DFT results

1. HfO₂(1̄11) (monoclinic, hydroxylated, 2.3 terminal OH nm⁻² + 2.3 bridging OH nm⁻²), surface Hf atom (bonded to 6 O, and to S of the adsorbate; 1.8 Å below the adsorbate-free surface's top heavy atom) beside intact adsorbed HexSH, coverage 0.76 per nm²: r2SCAN ΔSCF on r2SCAN+rVV10 geometries (remark: its lab check passed, but had no case like this; less sure for a transition metal in a compound) Hf 4f7/2 chemical shift referenced to the substrate's own Hf 4f7/2 line 0.07 eV, Hf 4f7/2 initial-state shift vs. the substrate line 0.09 eV, Hf 4f7/2 XPS shift due to final-state effects, measured from the substrate's own peak -0.02 eV